Simulation summary

formula  case  functional  remark  removal energy of the most easily removed site found, with surface species providing any ligands [eV]
clean Au(111) surface after uptake of 3.4 Cl atoms/nm²  removal of one surface atom as AuCl(g), 0.87 nm² supercell  RPBE//r2SCAN+rVV10  not checked against measurements; an upper bound  1.66
clean HfN(100) surface after uptake of 4.9 F atoms/nm²  removal of one surface atom as HfF4(g), 0.81 nm² supercell  RPBE//r2SCAN+rVV10  not checked against measurements; an upper bound; r2SCAN+rVV10's magnetism here may be an artefact  4.19